DFT results

According to r²SCAN, a Zn atom (bonded to 4 O; 2.78 Å from the defect) at an O vacancy (charge +2; the missing O was bonded to 2 In and 2 Zn; nearest metals In at 2.2 Å, Zn at 2.2 Å, In at 2.3 Å, Zn at 2.8 Å and Zn at 3.4 Å) in amorphous In-Zn oxide (In:Zn = 1:2) (remark: not checked against measurements; a learned potential made the glass; without the cell's charged background, about 0.2 eV higher per unit of positive charge; with the core hole its sign may differ) has an initial-state Zn 1s binding-energy shift (relative to its element's mean in the defect-free film) of 0.12 eV and an initial-state Zn 1s binding-energy shift (relative to the same atom without the defect) of 0.12 eV.
At the r²SCAN level, a Zn atom (neighbours O at 1.99, 2.02 and 2.04 Å; H at 1.58 Å; nearest metal Zn at 2.80 Å; 1.58 Å from the defect) at interstitial H (charge -1; as H on metal; nearest metals Zn at 1.6 Å, Zn at 1.8 Å, Ga at 3.2 Å, Ga at 3.4 Å and Zn at 3.5 Å) in amorphous gallium zinc oxide with an atomic Ga:Zn ratio of 1:2 (remark: not checked against measurements; a learned potential made the glass; usually not the lowest form at this charge; includes a lasting rearrangement of the glass; without the cell's charged background, about 0.2 eV higher per unit of positive charge; with the core hole its sign may differ) shows an initial-state Zn 1s binding-energy shift (relative to its element's mean in the defect-free film) of 0.20 eV and an initial-state Zn 1s binding-energy shift (relative to the same atom without the defect) of -0.72 eV.
At the r²SCAN level, a Zn atom (bonded to 5 O; 2.79 Å from the defect) at interstitial H (charge +1; as a hydroxyl; nearest metals Zn at 2.3 Å, Zn at 2.4 Å, Zn at 2.6 Å, Zn at 2.7 Å and Zn at 2.8 Å) in amorphous In-Zn oxide (In:Zn = 1:5) (remark: not checked against measurements; a learned potential made the glass; includes a lasting rearrangement of the glass; without the cell's charged background, about 0.2 eV higher per unit of positive charge; with the core hole its sign may differ) shows an initial-state Zn 1s binding-energy shift (relative to its element's mean in the defect-free film) of -0.25 eV and an initial-state Zn 1s binding-energy shift (relative to the same atom without the defect) of 0.01 eV.
According to r²SCAN, a Zn atom (bonded to 4 O; 2.59 Å from the defect) at interstitial H (charge +1; as a hydroxyl; nearest metals Zn at 2.4 Å, Zn at 2.4 Å, Zn at 2.6 Å, Zn at 2.6 Å and In at 2.6 Å) in amorphous indium zinc oxide with an atomic In:Zn ratio of 1:3 (remark: not checked against measurements; a learned potential made the glass; without the cell's charged background, about 0.2 eV higher per unit of positive charge; with the core hole its sign may differ) has an initial-state Zn 1s binding-energy shift (relative to its element's mean in the defect-free film) of 0.35 eV and an initial-state Zn 1s binding-energy shift (relative to the same atom without the defect) of -0.03 eV.